| compound | space group | system | method | remark | result |
|---|---|---|---|---|---|
| rhombohedral ScSbNi2O6 | R3, no. 146 | biaxially strained by -1% in the (11-20) plane | SevenNet-l3i5 (machine-learned potential) | not the ground state | lowest Γ-point phonon frequency excluding acoustic modes (imaginary reported as negative) 156.6 cm^-1 |
| tetragonal PtLaSi3 | I4mm, no. 107 | - | DFT (PBEsol) | - | lowest Γ-point phonon frequency excluding acoustic modes (imaginary reported as negative) 104.7 cm^-1 |
| trigonal PdCoHf2Ge2 | P3m1, no. 156 | - | DFT (PBEsol) | - | lowest Γ-point phonon frequency excluding acoustic modes (imaginary reported as negative) 103.8 cm^-1; phonon-limited in-plane resistivity ρ_ab at 300 K 53.02 uOhm cm; 300 K lattice-scattering resistivity along c 231.3 uOhm cm; electron-phonon interaction constant lambda 0.409; mean free path l_e of conduction electrons at 300 K 3.853 nm |
| rhombohedral ordered Hg0.5Zn0.5Se0.5Te0.5 | R3m, no. 160 | - | DFT (r2SCAN) | - | lowest Γ-point phonon frequency excluding acoustic modes (imaginary reported as negative) 25.96 cm^-1 |
| Zn3Si | Cmmm | - | DFT (PBEsol) | - | lowest Γ-point phonon frequency excluding acoustic modes (imaginary reported as negative) 41.50 cm^-1 |
| tetragonal Ga2PtRu | P4/mmm, no. 123 | - | hybrid DFT (HSE06) | - | lowest Γ-point phonon frequency excluding acoustic modes (imaginary reported as negative) 110.0 cm^-1 |
| rutile iridium oxide | - | - | PET-OMAD-S (machine-learned potential) | - | lowest Γ-point phonon frequency excluding acoustic modes (imaginary reported as negative) 168.6 cm^-1 |
| CuAgGa2Br8 | C2 | at 6 GPa | DFT (PBEsol) | - | lowest Γ-point phonon frequency excluding acoustic modes (imaginary reported as negative) 31.43 cm^-1; ε_∞ (isotropic average) 4.989; polarization-averaged long-wavelength refractive index 2.234 |